Calculations on a surface Ti atom (bonded to 5 N, and to O of the adsorbate; 0.1 Å below the adsorbate-free surface's top heavy atom; one of 2 alike) beside intact adsorbed tBuCOOH on bare TiN (100) substrate (coverage 0.86 per nm²) with r²SCAN+rVV10 (remark: at best metastable, as a reacted form is lower) yield a shortest bond length Ti-N of 2.02 Å, a longest bond length Ti-N of 2.30 Å and a bond length Ti-O (to the adsorbate) of 2.13 Å.